DFT results

Q: What does DFT (PBE) give for NbZr₂O₆ [P-3m1]?
A: The volume per atom is 11 A^3/atom.

Q: What does DFT-LDA give for NaAgO [I4/mmm] (started as I-4m2)?
A: The relative total energy (I4/mmm phase taken as zero) is 0.00 meV atom⁻¹.

Q: What does DFT-LDA give for tetragonal moly disilicide?
A: The electronic density of states near the Fermi level (within about 0.2 eV) is 0.085 states/eV per atom.

Q: What does r2SCAN meta-GGA give for CSiO₄ [I4₁md] (+2.4% uniaxial strain along [110], other dimensions held)?
A: The electron effective mass m* is 0.46 m_0.

Task: estimate the PBE+D3(BJ) result for SnCuO₂ [P4mm].
Answer: theoretical density 5.818 g/cm^3, average nearest-neighbor distance 2.032 angstrom, unit-cell edge length a 3.847 angstrom and average distance from the Cu site to its 4 nearest neighbors 1.955 angstrom

Q: What does DFT (PBEsol) give for cubic monostrontium ruthenate?
A: The electronic density of states near the Fermi level (within about 0.2 eV) is 0.593 states/eV per atom, the spin polarization near EF is 8.35 % and the largest local magnetic moment (spin contribution) is 0.982 μ_B.
As measured, SrRuO3 (perovskite, Pnma) has an ordered moment of 1.4 μB (for Ru, neutron diffraction).

Task: estimate the DFT (PBE) result for Na₂TaSbO₆ [R-3].
Answer: theoretical density 6.130 g/cm^3, average nearest-neighbor distance 2.073 angstrom, unit-cell edge length a 5.528 angstrom, c-axis lattice parameter 13.65 angstrom and average distance from the Na site to its 3 nearest neighbors 2.392 angstrom

Q: What does DFT (PBEsol) give for TlO₄I [F-43m] (remark: doubtful)?
A: The directionally averaged hole effective mass (harmonic mean) is 2.885 m_0.

Q: What does PET-OMat-S (machine-learned potential) give for Sn₃SiC₄ [P-43m] (+2.4% biaxial strain in the (001) plane, other dimensions held)?
A: The E_strained − E_unstrained is 16.50 meV atom⁻¹ and the average of the two in-plane principal stresses (tension taken as positive) is 7.081 GPa.

Q: What does r2SCAN meta-GGA give for α-tungstia [P4/nmm] (remark: without LO-TO splitting)?
A: The highest phonon wavenumber at q = 0 (without LO–TO splitting) is 1056 cm-1.

Task: estimate the GW (G0W0 from PBE) result for SnGeSi2O8 [Pm] (at 2.5 GPa).
Answer: calculated band gap Eg 4.2 eV

Q: What does PET-OMAD-S (machine-learned potential) give for platinum monobismuthide [P6₃/mmc] (on the lattice of PtSn)?
A: The softest optical mode frequency at q = 0 (negative if unstable) is 94.72 cm-1.